## SiO2 in C2
DFT-PBEsol results
static εr: 3.9
measured: SiO2 (amorphous, fused quartz): static permittivity = 3.9 (at 1 MHz)

## GaB₂P₃ in Imm2
PET-MAD-S 1.6 (machine-learned potential) results
remark: doubtful
lattice thermal conductivity (κxx + κyy + κzz)/3 at 300 K: 91.43 W/(m·K)
orientation-averaged phonon thermal conductivity at 300 K for isotopically pure material: 97.26 W/(m·K)

## Co₂SbAsS₂ in P2₁
HISS results
lowest Γ-point phonon frequency excluding acoustic modes (imaginary reported as negative): 137.5 cm⁻¹

## SnGe5Si2 in Cmm2, +1.5% biaxial strain in the (001) plane
DFT (LDA) results
cell volume per atom: 23.6 A^3/atom

## Cs2AuCl in Cmcm
SCAN+rVV10 results
me*: 0.72 m_0

## Sr₂H₄SeS₃ in Cm
mBEEF results
computed Eg^dir: 4.182 eV

## ZrIr2Ga in P4/mmm
MACE-MPA-0 (machine-learned potential) results
bulk elastic modulus: 202 GPa

## In4AsSb3 in Pmm2, -1% biaxial strain in the (001) plane
PET-OMat-S (machine-learned potential) results
E(ε) − E(0): 1.079 meV atom⁻¹
average in-plane normal stress (+ tensile, − compressive): -0.508 GPa

## La₂Ir₂Ni in Immm, under biaxial strain of +4.5% in the (001) plane
DFT-r2SCAN results
electronic DOS in a window of about ±0.2 eV centered on the Fermi energy: 0.499 states/eV per atom
E(ε) − E(0): 51.74 meV atom⁻¹
average in-plane normal stress (+ tensile, − compressive): 8.185 GPa

## MgAlIn₂ in I-4m2, under biaxial strain of +1.5% in the (001) plane
DFT-r2SCAN results
remark: without LO-TO splitting
highest-frequency Γ mode without LO–TO splitting: 196 cm⁻¹

## B₃PAsSb in Cm, +0.8% [100] uniaxial strain
PET-OMAD-S (machine-learned potential) results
cell volume per atom: 14.2 A^3/atom

## ordered Ba₀.₅Sr₀.₅CaOSe in P3m1
DFT-PBEsol results
elastic-constant Debye temperature TD: 250.0 K